{"compound": "Al₃FeCo₂Ni₂", "space_group": "I4mm", "system": "neutral Co_Al (site 1 of 3), 32-atom cell", "method": "DFT (PBE)", "density of states within about 0.4 eV of the Fermi level [states/eV per atom]": 0.644, "spin polarisation near the Fermi level [%]": -28.94, "net spin moment of the cell [μB]": 22.29, "largest spin moment on one atom [μB]": 2.747}
{"compound": "GeSi₂N₄", "space_group": "P2₁/m", "system": "vanadium substitutional on silicon (site 1 of 2), 1 in 8", "method": "DFT (PBEsol)", "calculated widest gap near the Fermi level [eV]": 1.562, "calculated gap between filled and empty levels [eV]": 0.222}
{"compound": "Cs2MgCdBr6", "space_group": "P-3m1", "method": "DFT (r2SCAN)", "calculated band gap [eV]": 3.9}
{"compound": "ordered Sn₀.₅Ge₀.₅Se₂", "system": "isolated sheet", "method": "r2SCAN+D3(BJ)", "ionization energy [eV]": 6.1}
{"compound": "TaWO3", "space_group": "Cm", "method": "PET-MAD-S 1.6 (machine-learned potential)", "bulk modulus [GPa]": 221}
{"compound": "Fe (elemental iron)", "system": "slab cut parallel to the (110) plane, about 10 Å thick", "method": "DFT (PBEsol)", "work function [eV]": 4.9}
{"compound": "Co₃Al₄(001) surface", "space_group": "C2/m", "system": "13.5 Å film", "method": "WC", "density of states within about 0.2 eV of the Fermi level [states/eV per atom]": 0.973}
{"compound": "FeTi2S4", "space_group": "C2/m", "system": "(001) surface, 15.0 Å film", "method": "DFT (PBE)", "remark": "doubtful", "surface energy [J/m²]": 1.5}
{"compound": "vysotskite (PdS)", "space_group": "P42/m", "system": "Au substituting for Pd (site 3 of 3), 6.25% Au", "method": "LAK", "calculated widest gap near the Fermi level [eV]": 0.226, "calculated gap between filled and empty levels [eV]": 0.000, "measured": "undoped PdS (P42/m): band gap = 1.6 eV"}
{"compound": "GeCrTe₃", "space_group": "R-3", "method": "DFT (r2SCAN)", "remark": "doubtful: the gap is so narrow that the bands may be inverted", "hole mass (harmonic mean over directions) [m_e]": 0.430}
{"compound": "Ti₄PtNi₃Si₄", "space_group": "Pm", "system": "neutral Va_Si (site 1 of 4), 24-atom cell, from the pure elements", "method": "r2SCAN+rVV10", "remark": "doubtful: it includes the strain energy of another functional's geometry", "formation energy [eV]": 4.1}
{"compound": "Ti₄VCN₄(001) surface", "space_group": "Immm", "system": "14.9 Å film", "method": "DFT (PBE)", "work function [eV]": 3.3}
{"compound": "InAlN2", "space_group": "Cm", "system": "(010) surface, 8.3 Å film", "method": "SCAN", "electron affinity [eV]": 4.1}
{"compound": "Zr₃Ag₃In₂", "space_group": "Pmm2", "method": "DFT (PBE)", "density of states within about 0.4 eV of the Fermi level [states/eV per atom]": 0.829}
{"compound": "CoNiSi₄(110) surface", "space_group": "I4₁/amd", "system": "3.8 Å film", "method": "DFT-LDA", "work function [eV]": 4.8}
{"compound": "CrZrN₂", "space_group": "P4/mmm", "method": "PW91", "density of states within about 0.2 eV of the Fermi level [states/eV per atom]": 0.347, "mean Fermi velocity [10⁵ m/s]": 5.858, "spin polarisation near the Fermi level [%]": 13.79, "largest spin moment on one atom [μB]": 2.521}
{"compound": "CdHgSTe(11-20) surface", "space_group": "P3m1", "system": "4.5 Å film", "method": "r2SCAN+D4", "calculated smallest direct gap [eV]": 2.082}
{"compound": "LuGaO₃(11-20) surface", "space_group": "R3c", "system": "5.4 Å film", "method": "DFT (r2SCAN)", "electron affinity [eV]": 3.4}
{"compound": "LiScCoH₅", "space_group": "P4/nmm", "system": "neutral Co_Li, 32-atom cell", "method": "RPBE", "calculated gap between filled and empty levels [eV]": 0.000}
{"compound": "Zn₅S₂Se₂Te", "space_group": "I-4m2", "method": "PET-OMat-S (machine-learned potential)", "volume [Å³ per atom]": 23}
{"compound": "MgPbO₃(11-20) surface", "space_group": "R3c", "system": "8.1 Å film", "method": "hybrid DFT (HSE06)", "calculated smallest direct gap [eV]": 2.163}
{"compound": "Li2CrO3", "space_group": "C2/c", "system": "(001) surface, 4.7 Å film", "method": "PBE+U", "remark": "doubtful: it includes the strain energy of another functional's geometry", "surface energy [J/m²]": 1.0}
{"compound": "CoCu₄(100) surface", "space_group": "C2/m", "system": "10.9 Å film", "method": "SevenNet-0 (machine-learned potential)", "surface energy [J/m²]": 1.5}
{"compound": "pyrite-type copper disulphide", "method": "DFT (r2SCAN)", "density of states within about 0.4 eV of the Fermi level [states/eV per atom]": 0.498}